Within RPBE-D3//r²SCAN+rVV10, Sn(OMe)4 adsorbed on hydroxylated α-Al2O3(0001), with 15.3 bridging OH per nm² (undissociated, 0.73 molecules/nm²) (remark: not checked against measurements) is found to have an adsorption energy, defined as E(adsorbate/surface) − E(surface) − E(free adsorbate) of -1.72 eV. SiH$_4$ on an a-SiO$_2$ slab with surface densities of 2.1 trimethylsiloxy and 2.1 OH per nm² (undissociated, 0.69 molecules/nm²) was studied in RPBE-D3//r²SCAN+rVV10 (remark: not checked against measurements; distant slab atoms move, so it may depend on the cell's size; one small patch, and a learned potential made the glass; the surface is metastable, as it has a lower form), where its adsorption energy, defined as E(adsorbate/surface) − E(surface) − E(free adsorbate) equals -0.25 eV. Within HSE06-D3//r²SCAN+rVV10, SiMe3Cl adsorbed on hydroxylated monoclinic HfO2(-111), with 2.3 terminal OH, 2.3 bridging OH and 2.3 H2O per nm² (undissociated, 0.76 molecules/nm²) (remark: not checked against measurements) is found to have an adsorption energy, defined as E(adsorbate/surface) − E(surface) − E(free adsorbate) of -0.77 eV. HF adsorbed on Mo(110) with an O precoverage of 8.0 nm⁻² (in-plane cell area 1.12 nm²) was studied in rev-vdW-DF2 (remark: this method missed its lab check on clean surfaces), where its energy of adsorption (negative = exothermic) equals -0.41 eV and its ΔE$_{ads}$ relative to the clean surface (positive = weaker adsorption) equals -0.09 eV. Within ωB97M-V//r²SCAN+rVV10, hexafluorobutadiene adsorbed on Si(100)-(2×1), with one OH and one H on each dimer, and every OH on the same side of the row (coverage 0.85 per nm², intact) (remark: not checked against measurements; at best metastable, as a reacted form is lower in r2SCAN+rVV10) is found to have an adsorption energy, defined as E(adsorbate/surface) − E(surface) − E(free adsorbate) of -0.42 eV. Within RPBE//rev-vdW-DF2, PF$_3$ adsorbed on Ru(0001) with an I precoverage of 2.5 nm⁻² (in-plane cell area 1.59 nm²) (remark: the same calculation in rev-vdW-DF2 missed its lab check on clean surfaces; the layer rearranges into a lower form than its reference; the search may have missed a lower arrangement of the layer) is found to have an energy of adsorption (negative = exothermic) of -1.20 eV. Within HSE06-D3//r²SCAN+rVV10, atomic F on hydroxylated m-ZrO$_2$($\bar{1}$11) (4.5 bridging OH/nm²) (coverage of 0.75 nm⁻²) (remark: not checked against measurements; a bond of the surface opens) is found to have an adsorption energy, defined as E(adsorbate/surface) − E(surface) − E(free adsorbate) of -2.74 eV and a ΔE$_{ads}$ relative to ½ F$_2$(g) of -1.97 eV. Within ωB97M-V//r²SCAN+rVV10, acetic acid adsorbed on chlorinated rutile TiO2(110), with 2.6 terminal Cl and 2.6 bridging Cl per nm² (undissociated, 0.87 molecules/nm²) (remark: not checked against measurements; depends on the slab's thickness) is found to have an adsorption energy, defined as E(adsorbate/surface) − E(surface) − E(free adsorbate) of -1.77 eV. Within rev-vdW-DF2, Ir(EtCp)(cod) adsorbed on Ir(211) (cod: 1,5-cyclooctadiene) (remark: this method missed its lab check) is found to have an energy of adsorption (negative = exothermic) of -4.35 eV and a formation energy relative to Ir(s), CH$_4$(g) and H$_2$(g) of 11.04 eV. SiH$_2$(ads) on clean W(110) (undissociated, 0.88 molecules/nm²) was studied in r²SCAN+rVV10 (remark: this method missed its lab check; at best metastable, as a reacted form is lower in r2SCAN+rVV10), where its adsorption energy, defined as E(adsorbate/surface) − E(surface) − E(free adsorbate) equals -5.09 eV. Within r²SCAN+rVV10, N2 adsorbed on β-Si3N4(0001) with 6.0 NH2 and 6.0 NH per nm² (coverage 0.67 per nm², intact) (remark: not checked against measurements) is found to have an adsorption energy, defined as E(adsorbate/surface) − E(surface) − E(free adsorbate) of -0.13 eV. tBuCOOH adsorbed on bare Cu2O(111) (undissociated, 0.81 molecules/nm²) was studied in rev-vdW-DF2//r²SCAN+rVV10, where its adsorption energy, defined as E(adsorbate/surface) − E(surface) − E(free adsorbate) equals -1.55 eV. Si(OEt)4 adsorbed on TiN(111), with a full layer of NH in the places of the next N (undissociated, 0.68 molecules/nm²) was studied in r²SCAN+rVV10 (remark: not checked against measurements; an idealized termination), where its adsorption energy, defined as E(adsorbate/surface) − E(surface) − E(free adsorbate) equals -0.86 eV.